DFT results

PBE run on orthorhombic NaSi₂N₃ (Cmc2₁), (110) surface plane, thickness t = 14.3 Å (remark: doubtful: it includes the strain energy of another functional's geometry) finished: surface energy = 1.3 J/m2
r2SCAN+D3(BJ) run on monoclinic Hf₃Zr₂S₁₀ (C2/m) finished: calculated smallest direct gap = 1.337 eV
HSE06@PBE run on rhombohedral BiSbTe₃ (R3m), 2D slab, thickness of 3 layers finished: calculated smallest direct gap = 0.543 eV
MACE-MPA-0+D3(BJ) (machine-learned potential) run on trigonal InGaSe₂ (P3̄m1) finished: volume = 28 Å³/atom
HSE06 run on monoclinic ZnWO₄ (P2/c) finished: calculated smallest direct gap = 4.300 eV
PBEsol run on rhombohedral Li₂TaNbO₆ (R3) finished: volume = 11 Å³/atom
PBE run on monoclinic Cu₂MnNiAs₂ (P2₁/m) finished: lattice constant a = 6.507 Å, lattice constant b = 3.678 Å, lattice constant c = 7.314 Å, β of the conventional cell = 92.95 °
PBE run on triclinic Li₂₁Al₂Ga₁₂ (P1), middle pair finished: density of states within about 0.4 eV of the Fermi level = 0.183 states/eV per atom